Computed values

r²SCAN on HSE06 geometries run on polar orthorhombic HfO2 (Pca21), H-Al pair (H_i–Al_Hf), charge -1, spin 1/2, about C1 symmetry, nucleus: Hf with 7 O at 2.03 to 2.27 Å, 5.91 Å from the atom with the most spin (remark: hardly checked against measurements for such a metal; this charge is never the stable one; the electron may be partly the host's own; the orbital term is left out, and may be large; the isotropic part lacks core polarization) finished: Hf-177 isotropic HFCC = 12.5 MHz, ¹⁷⁷Hf dipolar HFC A_dip (A∥ = A_iso + 2A_dip) = 0.34 MHz
DD-PBE0 on HSE06 geometries run on ordered Hf0.5Zr0.5O2 (Pc), vacancy-Mg pair (Va_O–Mg_Hf), polar orthorhombic phase, Hf and Zr in alternate (001) planes, charge -1, spin 1/2, on the O site with 2 Hf and 1 Zr at a mean 2.11 Å, about C1 symmetry, nucleus: Hf with 6 O at 2.01 to 2.23 Å, 3.58 Å from the atom with the most spin (remark: the isotropic part lacks core polarization) finished: Hf-177 isotropic HFCC = 80.9 MHz, ¹⁷⁷Hf dipolar HFC A_dip (A∥ = A_iso + 2A_dip) = 9.45 MHz